Computed values

monoclinic HfO2(010) between TiN(001) electrodes with 7.5 more O per nm², O atom (bonded to 1 Al at 1.83 Å and 2 Hf at 2.02 to 2.19 Å; bonded to the added Al; 1.9 Å into the monoclinic HfO2(010) from the electrode's outer plane) at Al on Ti's site (in the electrode's outer plane) in a stack
functional: r2SCAN ΔSCF
remark: atoms' shifts narrowly missed their lab check; one small model of the interface
O 1s core-level shift (CLS) referenced to the same atom in the defect-free cell: 0.13 eV